DFT results

* BaNb₃O₆Ta [I4/mmm]: DFT-r2SCAN energy of formation -2.72 eV per atom
* AsLa₄PSe₂ [C2]: optPBE-vdW (remark: doubtful: it includes the strain energy of another functional's geometry) energy of formation -1.90 eV per atom
* Ga₂SSeTe [Cc]: PET-MAD-S 1.6 (machine-learned potential) energy of formation -0.68 eV per atom
* Mo₂PdPt₇W₂ [Pmm2]: mBEEF (remark: doubtful: it includes the strain energy of another functional's geometry) energy of formation -0.37 eV per atom
* AuMg₂Y [Cmcm]: DFT-HSE06 (remark: doubtful: it includes the strain energy of another functional's geometry) energy of formation -0.53 eV per atom
* AlO₄W [C2/m]: r2SCAN+rVV10 energy of formation -2.76 eV per atom
* Zr2TiN [Immm]: MACE-MPA-0 (machine-learned potential) energy of formation -0.94 eV per atom
* AgCl₆Cs₂Pb [Fm3̄m]: DFT-r2SCAN energy of formation -1.57 eV per atom
* CO₃Sr [Ama2]: DFT-HSE06 energy of formation -2.32 eV per atom [experiment: CO3Sr (Pnma): formation enthalpy -1168 kJ/mol, or -2.4215 eV/atom (298 K)]
* Hf₂NiSi₂ [C2/m]: DFT-PBEsol energy of formation -0.94 eV per atom
* SrY3Pd4 [Cm]: MS0 (remark: doubtful: it includes the strain energy of another functional's geometry) energy of formation -0.81 eV per atom
* ZnHg3S4 [P63mc]: MACE-MPA-0 (machine-learned potential) energy of formation -0.29 eV per atom